Simulation summary

1. triclinic Sn₂Ge₇CSi₂ (P1): r2SCAN meta-GGA (remark: doubtful: the cell and its end members may not have kept one structure) E_mix (ref. SnGe₄Si and SnC₄Si, both Cm) 73.98 meV/atom